AlN(10-10), with one F on each top Al and one H on each top N, after adsorbing 8.6 HF per nm², reaction HF(g) → HF(surface, split or whole), 0.93 nm² supercell by r2SCAN+rVV10 (remark: not checked against measurements; a rebuilt layer, which a real surface needn't reach) -> integral reaction energy at this coverage, averaged from zero coverage -1.47 eV, avg. reaction energy, initial coverage 6.5 nm⁻², final coverage as stated -1.95 eV
rearranged form of bare β-Ga2O3(010), after replacing 7.3 O per nm² by S, reaction O(surface) + 1/2 S2(g) → S(surface) + 1/2 O2(g), 1.37 nm² cell by RPBE//r2SCAN+rVV10 (remark: not checked against measurements; a rebuilt layer, which a real surface needn't reach) -> integral reaction energy at this coverage, averaged from zero coverage 0.91 eV
TiN(100) surface carrying 11.2 adsorbed chlorine atoms per nm², with no adsorbates beforehand, reaction Cl(g) → Cl(surface), 0.71 nm² supercell by r2SCAN+rVV10 (remark: not checked against measurements; a rebuilt layer, which a real surface needn't reach) -> integral reaction energy at this coverage, averaged from zero coverage -3.37 eV
Si(100)(2×1)-H (one H atop each dimer atom) with 5.1 F per nm² substituted for H, reaction H(surface) + HF(g) → F(surface) + H2(g), 1.18 nm² supercell by rev-vdW-DF2//r2SCAN+rVV10 (remark: r2SCAN+rVV10 missed its lab check on metals) -> integral reaction energy at this coverage, averaged from zero coverage -0.95 eV, avg. reaction energy, initial coverage 3.4 nm⁻², final coverage as stated -0.91 eV